First-principles data

We ran DFT-HSE06 on Ge on Al's site next to Zn on Al's site in wurtzite AlN (P63mc) (charge -1, spin 1/2, about C1 symmetry, nucleus: Al with 4 N at 1.84 to 1.90 Å, 3.21 Å from the atom with the most spin) (remark: this charge is never the stable one) and found that its ²⁷Al quadrupolar coupling constant is -4.39 MHz, its quadrupole asymmetry parameter is 0.71, its N↑ − N↓ in the atom's Voronoi cell is 0.015 electrons, its l = 0 projected spin population in the atom's PAW sphere is 0.002 electrons, its local p-channel spin population (PAW-sphere projection) is 0.004 electrons and its d contribution to the site's PAW-sphere spin magnetisation is 0.002 electrons.